DFT results

Task: estimate the r2SCAN result for cubic CaLaPd$_{4}$ (space group F-43m).
Answer: elastic modulus c$_{11}$ 140 GPa, elastic modulus c$_{12}$ 92.6 GPa and elastic modulus c$_{44}$ 47.1 GPa

Q: What does r2SCAN give for orthorhombic LaBiAl$_{2}$O$_{6}$ (space group Imm2)?
A: The elastic modulus c$_{44}$ is 150 GPa, the elastic modulus c$_{55}$ is 62.3 GPa and the elastic modulus c$_{66}$ is 146 GPa.

Q: What does r²SCAN+rVV10 give for orthorhombic Hf(SO$_{4}$)$_{2}$·4H$_{2}$O (space group Fddd)?
A: The elastic modulus c$_{44}$ is 27.9 GPa, the elastic modulus c$_{55}$ is 6.4 GPa and the elastic modulus c$_{66}$ is 40.7 GPa.

Q: What does r2SCAN give for monoclinic AgZn$_{2}$WO$_{6}$ (space group C2/m)?
A: The elastic modulus c$_{11}$ is 243 GPa, the elastic modulus c$_{12}$ is 126 GPa, the elastic modulus c$_{13}$ is 104 GPa, the elastic modulus c$_{22}$ is 267 GPa, the elastic modulus c$_{23}$ is 82.5 GPa and the elastic modulus c$_{33}$ is 155 GPa.